DFT results

According to r2SCAN+U, VBaKF₆ [P3m1, #156] has an electric field gradient Vzz at K of -0.57 ×10²¹ V/m², an EFG asymmetry (K) of 0.00, a size of the K NMR quadrupolar coupling CQ of 0.830 MHz, a position of the highest-frequency peak in the potassium NQR spectrum of 0.415 MHz, an electric field gradient Vzz at Ba of -3.58 ×10²¹ V/m² and an EFG asymmetry (Ba) of 0.00.

According to r2SCAN+rVV10, Ta₂Cu₃K₃S₈ [C2/c, #15] has an electric field gradient Vzz at Ta of -10.7 ×10²¹ V/m², an EFG asymmetry (Ta) of 0.95, a size of the Ta NMR quadrupolar coupling CQ of 824 MHz and a position of the highest-frequency peak in the tantalum NQR spectrum of 159 MHz.

At the r2SCAN+rVV10 level, Ge(SO4)2 [C2/c] shows an electric field gradient Vzz at Ge of -2.92 ×10²¹ V/m², an EFG asymmetry (Ge) of 0.28, a size of the Ge NMR quadrupolar coupling CQ of 13.8 MHz, a position of the highest-frequency peak in the germanium NQR spectrum of 2.29 MHz, an electric field gradient Vzz at S of -5.82 ×10²¹ V/m² and an EFG asymmetry (S) of 0.18.

According to r2SCAN meta-GGA, Sc2MnIn [P4/mmm] has an electric field gradient Vzz at Sc of 0.07 ×10²¹ V/m², an EFG asymmetry (Sc) of 0.00, a size of the Sc NMR quadrupolar coupling CQ of 0.378 MHz, a position of the highest-frequency peak in the scandium NQR spectrum of 0.081 MHz, an electric field gradient Vzz at Mn of 3.04 ×10²¹ V/m² and an EFG asymmetry (Mn) of 0.00.

According to r2SCAN meta-GGA, ZnCu₂SiTe₂Se₂ [C2, #5] has an electric field gradient Vzz at Cu of -1.41 ×10²¹ V/m², an EFG asymmetry (Cu) of 0.12, a size of the Cu NMR quadrupolar coupling CQ of 7.51 MHz, a position of the highest-frequency peak in the copper NQR spectrum of 3.76 MHz, an electric field gradient Vzz at Zn of 1.87 ×10²¹ V/m² and an EFG asymmetry (Zn) of 0.04.

At the r2SCAN meta-GGA level, Pd₂Sr₃ [R3̄, #148] shows an electric field gradient Vzz at Pd of -6.88 ×10²¹ V/m², an EFG asymmetry (Pd) of 0.20, a size of the Pd NMR quadrupolar coupling CQ of 110 MHz and a position of the highest-frequency peak in the palladium NQR spectrum of 32.7 MHz.

According to r2SCAN meta-GGA, CuRhLaP₂ [I4̄m2, #119] has an electric field gradient Vzz at La of -1.54 ×10²¹ V/m², an EFG asymmetry (La) of 0.00, a size of the La NMR quadrupolar coupling CQ of 7.66 MHz, a position of the highest-frequency peak in the lanthanum NQR spectrum of 1.64 MHz, an electric field gradient Vzz at Rh of 1.34 ×10²¹ V/m² and an EFG asymmetry (Rh) of 0.00.

At the r2SCAN meta-GGA level, Pd₁₄ScY [P4/mmm, #123] shows an electric field gradient Vzz at Y of -0.02 ×10²¹ V/m², an electric field gradient Vzz at Sc of -0.48 ×10²¹ V/m², an EFG asymmetry (Sc) of 0.00, a size of the Sc NMR quadrupolar coupling CQ of 2.54 MHz and a position of the highest-frequency peak in the scandium NQR spectrum of 0.544 MHz.

At the r2SCAN+rVV10 level, MnBi₆Te₁₀ [R3̄m, #166] shows an electric field gradient Vzz at Mn of 0.59 ×10²¹ V/m², an EFG asymmetry (Mn) of 0.00, a size of the Mn NMR quadrupolar coupling CQ of 4.67 MHz and a position of the highest-frequency peak in the manganese NQR spectrum of 1.40 MHz.

At the r2SCAN+rVV10 level, UAu₂Tl₂Te₄ [C2/m, #12] shows an electric field gradient Vzz at Tl of 5.30 ×10²¹ V/m² and an EFG asymmetry (Tl) of 0.29.

According to r2SCAN meta-GGA, NiBaIO₆ [P312, #149] has an electric field gradient Vzz at O of 13.6 ×10²¹ V/m², an EFG asymmetry (O) of 0.45, a size of the O NMR quadrupolar coupling CQ of 8.44 MHz and a position of the highest-frequency peak in the oxygen NQR spectrum of 2.44 MHz.

At the r2SCAN meta-GGA level, Pb₂MgEu [P4/mmm, #123] shows an electric field gradient Vzz at Eu of -1.82 ×10²¹ V/m², an EFG asymmetry (Eu) of 0.00, a size of the Eu NMR quadrupolar coupling CQ of 39.8 MHz, a position of the highest-frequency peak in the europium NQR spectrum of 11.9 MHz, an electric field gradient Vzz at Mg of 0.21 ×10²¹ V/m² and an EFG asymmetry (Mg) of 0.00.

At the r2SCAN meta-GGA level, Mg₃Cs₂H₈ [C2/m, #12] shows an electric field gradient Vzz at Cs of -14.3 ×10²¹ V/m², an EFG asymmetry (Cs) of 0.45, a size of the Cs NMR quadrupolar coupling CQ of 1.18 MHz and a position of the highest-frequency peak in the cesium NQR spectrum of 0.248 MHz.

According to r2SCAN meta-GGA, SnZnCuTi [Pmmm, #47] has an electric field gradient Vzz at Ti of -1.09 ×10²¹ V/m², an EFG asymmetry (Ti) of 0.41, a size of the Ti NMR quadrupolar coupling CQ of 6.51 MHz, a position of the highest-frequency peak in the titanium NQR spectrum of 1.37 MHz, an electric field gradient Vzz at Cu of 2.70 ×10²¹ V/m² and an EFG asymmetry (Cu) of 0.46.

According to r2SCAN meta-GGA, Ga₄PdY [Cmcm, #63] has an electric field gradient Vzz at Y of 4.59 ×10²¹ V/m², an EFG asymmetry (Y) of 0.33, an electric field gradient Vzz at Pd of 2.32 ×10²¹ V/m², an EFG asymmetry (Pd) of 0.58, a size of the Pd NMR quadrupolar coupling CQ of 37.0 MHz and a position of the highest-frequency peak in the palladium NQR spectrum of 10.5 MHz.

According to r2SCAN meta-GGA, rhombohedral SnCdO₃ has an electric field gradient Vzz at Cd of 4.49 ×10²¹ V/m², an EFG asymmetry (Cd) of 0.00, an electric field gradient Vzz at Sn of 3.82 ×10²¹ V/m², an EFG asymmetry (Sn) of 0.00, an electric field gradient Vzz at O of -5.77 ×10²¹ V/m² and an EFG asymmetry (O) of 0.50.

At the r2SCAN meta-GGA level, ZnCdO₂ [Pna2₁, #33] shows an electric field gradient Vzz at Cd of 2.47 ×10²¹ V/m², an EFG asymmetry (Cd) of 0.68, an electric field gradient Vzz at Zn of 0.77 ×10²¹ V/m², an EFG asymmetry (Zn) of 0.22, a size of the Zn NMR quadrupolar coupling CQ of 2.27 MHz and a position of the highest-frequency peak in the zinc NQR spectrum of 0.673 MHz.

According to r2SCAN meta-GGA, AuYCaSi₃ [Fmmm, #69] has an electric field gradient Vzz at Ca of 0.69 ×10²¹ V/m², an EFG asymmetry (Ca) of 0.28, a size of the Ca NMR quadrupolar coupling CQ of 0.685 MHz, a position of the highest-frequency peak in the calcium NQR spectrum of 0.146 MHz, an electric field gradient Vzz at Y of -1.52 ×10²¹ V/m² and an EFG asymmetry (Y) of 0.41.

At the r2SCAN+rVV10 level, alpha-PbSnF4 [P4/nmm] shows an electric field gradient Vzz at Pb of 1.89 ×10²¹ V/m², an EFG asymmetry (Pb) of 0.00, an electric field gradient Vzz at Sn of -24.8 ×10²¹ V/m² and an EFG asymmetry (Sn) of 0.00.

According to r2SCAN meta-GGA, SrNi5As3 [Cmcm] has an electric field gradient Vzz at Sr of 1.53 ×10²¹ V/m², an EFG asymmetry (Sr) of 0.20, a size of the Sr NMR quadrupolar coupling CQ of 11.2 MHz and a position of the highest-frequency peak in the strontium NQR spectrum of 1.87 MHz.

At the r2SCAN+U level, Bi2FeTiO6 [P1] shows an electric field gradient Vzz at Fe of 15.6 ×10²¹ V/m², an EFG asymmetry (Fe) of 0.35, an electric field gradient Vzz at Ti of 2.63 ×10²¹ V/m², an EFG asymmetry (Ti) of 0.21, a size of the Ti NMR quadrupolar coupling CQ of 15.7 MHz and a position of the highest-frequency peak in the titanium NQR spectrum of 3.36 MHz.

At the r2SCAN meta-GGA level, Ru₂Ti₃Hf [P4/mmm, #123] shows an electric field gradient Vzz at Hf of 4.56 ×10²¹ V/m², an EFG asymmetry (Hf) of 0.00, a size of the Hf NMR quadrupolar coupling CQ of 372 MHz and a position of the highest-frequency peak in the hafnium NQR spectrum of 79.6 MHz.

At the r2SCAN+rVV10 level, Si5H8Cl4 [I-4] shows an electric field gradient Vzz at Cl of 19.0 ×10²¹ V/m², an EFG asymmetry (Cl) of 0.14, a size of the Cl NMR quadrupolar coupling CQ of 37.6 MHz and a position of the highest-frequency peak in the chlorine NQR spectrum of 18.9 MHz.

According to r2SCAN meta-GGA, WZrCdO₆ [P4₂nm, #102] has an electric field gradient Vzz at Cd of -5.84 ×10²¹ V/m², an EFG asymmetry (Cd) of 0.84, an electric field gradient Vzz at Zr of 3.49 ×10²¹ V/m², an EFG asymmetry (Zr) of 0.81, a size of the Zr NMR quadrupolar coupling CQ of 14.9 MHz and a position of the highest-frequency peak in the zirconium NQR spectrum of 4.06 MHz.